| Formula | Space group | System | Theory | Remark | Result |
|---|---|---|---|---|---|
| gas-phase ion-pair formation e⁻ + MoCp2(OMe)2 → MoCp2(OMe)⁺ + OCH3⁻ + e⁻ | - | - | ωB97M-V//ωB97X-D3(BJ) | not checked against measurements | reaction threshold energy from thermochemistry at 0 K 6.31 eV |
| NiSi2 | Fm-3m | interstitial B | RPBE + defect scattering theory | not checked against measurements; the real crystal may never be dilute in its defects | dρ_0/dc (c → 0) 7.71 μΩ cm per at.% |
| polar orthorhombic (space group No. 29) Hf₀.₅Zr₀.₅O₂ with Si on 3.12% of cation sites and uncompensated V_O on 3.12% of the O sublattice | - | zero stress, single Zr₁₆Hf₁₅SiO₆₂ SQS, single domain, axis 1 ∥ long axis, axis 3 ∥ P (fluorite reference) | PBEsol | not checked against measurements | elastic stiffness coefficient c11 (Voigt notation) 342 GPa; elastic stiffness coefficient c22 (Voigt notation) 342 GPa; elastic stiffness coefficient c33 (Voigt notation) 352 GPa; elastic stiffness coefficient c23 (Voigt notation) 114 GPa; elastic stiffness coefficient c13 (Voigt notation) 102 GPa; elastic stiffness coefficient c12 (Voigt notation) 123 GPa |
| clean Cu(111) | - | reaction RuO4 → RuO3* + O* at a full inhibitor layer of hexafluoroacetylacetone (enol) (bound by Hhfac → C5HO2F6* + ½ H2; 2.7 per nm²), less one molecule per cell,, 1.48 nm² periodic slab, gas held at 10 Pa | transition-state theory on rev-vdW-DF2//r2SCAN+rVV10 | not checked against measurements; an unconfirmed saddle; the inhibitors move aside, over an unknown barrier; with estimated vibrations | activation energy for reaction out of the adsorbed state from the Arrhenius equation at 250 °C 0.66 eV; log k (base 10, k in s⁻¹) for the surface reaction from the adsorbed state at 250 °C 6.8; log10(k_rev/s⁻¹) at 250 °C 11.5; log10(forward TOF / s⁻¹) at 250 °C, without the back reaction 4.3 |